First-principles data

## KDySe2 in R-3m
r2SCAN+rVV10 results
ρ: 5.26 g/cm³
signed distance to the hull of all other phases (positive above): -199 meV atom⁻¹

## PtTe2 in P-3m1, orbitals: Pt Te
r2SCAN+D4 results
calculated difference between the minimum direct gap and the fundamental band gap of the freestanding monolayer: 0.53 eV
monolayer ionization potential: 4.88 eV
vacuum potential step across an isolated monolayer: 0.00 eV
calculated ΔEg (free-standing 1L − bulk): 0.81 eV
2D magnetization M2D of a freestanding layer: 0 μB per nm²

## ordered Mg0.25Zn0.75Se in Pmn2_1
r2SCAN+rVV10 results
enthalpy of formation: -0.97 eV/atom

## La4Ge7(011) in C222_1
r²SCAN results
γ_surf: 0.78 J/m2

## TaWB(150) in Cmcm
r²SCAN results
γ_surf: 3.17 J/m2

## Cu2Ga2Te3S in C2, Mn on Cu's site
r2SCAN+rVV10, against HSE06's band edges results
donor level below the CBM: 0.07 eV
depth of the deepest CTL from the closest band edge: 0.07 eV

## Bi2O2(SO3) in P1
r2SCAN+rVV10 results
enthalpy of formation: -1.38 eV/atom

## Pd4Au3 in Immm
r²SCAN results
modulus of rigidity: 35 GPa
Young's modulus: 99 GPa